| Formula | System | Method | Remark | Result |
|---|---|---|---|---|
| ClF3 on an amorphous Al2O3 film surface with [OH] = 7.2 nm⁻² | molecular adsorption, coverage 0.90 nm⁻² | r²SCAN+rVV10 | not checked against measurements; one small patch, and a learned potential made the glass; the surface is metastable, as it has a lower form; at best metastable, as a reacted form is lower in r2SCAN+rVV10 | adsorption energy (negative if bound) -1.27 eV |
| EtSH adsorbed on Si(111), with one H on each top Si atom | molecular adsorption, coverage 0.87 nm⁻² | CCSD(T)-corrected RPA+rSE//r²SCAN+rVV10 | not checked against measurements | adsorption energy (negative if bound) -0.25 eV |
| GaEt3 adsorbed on amorphous SiO2 with 4.1 OH per nm² | molecular adsorption, coverage 0.69 nm⁻² | ωB97M-V//r²SCAN+rVV10 | the same calculation in r2SCAN+rVV10 missed its lab check; one small patch, and a learned potential made the glass; the surface is metastable, as it has a lower form | adsorption energy (negative if bound) -0.98 eV |
| HBr adsorbed on hydroxylated monoclinic ZrO2(-111), with 4.5 bridging OH per nm² | coverage 0.75 per nm², intact | r²SCAN+rVV10 | not checked against measurements; at best metastable, as a reacted form is lower in r2SCAN+rVV10 | adsorption energy (negative if bound) -0.44 eV |
| Mo(N(CH3)2)4 adsorbed on Mo(110) precovered with 9.1 O per nm² | A = 1.75 nm² | optB88-vdW//rev-vdW-DF2 | the same calculation in rev-vdW-DF2 missed its lab check on clean surfaces | adsorption energy (negative if bound) -3.42 eV |
| NEt3 adsorbed on hydroxylated anatase TiO2(001), with 4.7 terminal OH per nm² | molecular adsorption, coverage 0.78 nm⁻² | ωB97M-V//r²SCAN+rVV10 | not checked against measurements; the real surface's reconstruction is left out; at best metastable, as a reacted form is lower in r2SCAN+rVV10 | adsorption energy (negative if bound) -1.05 eV |
| adsorbed POF3 on Rh(211) | - | rev-vdW-DF2 | this method missed its lab check; some starts fell apart, so it may be short-lived | adsorption energy (negative if bound) -0.86 eV; formation energy (against H2O(g), PH3(g), HF(g) and H2(g)) -2.60 eV |
| NH3 adsorbed on amorphous Si3N4 with 4.3 F and 4.3 NH per nm² | coverage 0.86 per nm², intact | rev-vdW-DF2//r²SCAN+rVV10 | not checked against measurements; one small patch, and a learned potential made the glass; the surface is metastable, as it has a lower form | adsorption energy (negative if bound) -0.75 eV |
| Zn atom adsorbed on the Ir(111) surface | - | RPBE//rev-vdW-DF2 | the same calculation in rev-vdW-DF2 missed its lab check | adsorption energy (negative if bound) -1.26 eV; formation energy (against Zn(s)) -0.54 eV |
| atomic O adsorbed on hydroxylated monoclinic HfO2(-111), with 2.3 terminal OH and 2.3 bridging OH per nm² | adsorbate loading of 0.76 per nm² | RPBE-D3//r²SCAN+rVV10 | not checked against measurements | adsorption energy (negative if bound) -2.34 eV; adsorption energy (against half a free O2 molecule) 0.56 eV |
| HfBr4 adsorbed on Ru(0001), with a quarter layer of O in hcp hollows (2×2) | coverage 0.99 per nm², intact | r²SCAN+rVV10 | not checked against measurements; partly dissociated, with a bond stretched by over 18%; a bond of the surface opens | adsorption energy (negative if bound) -3.42 eV |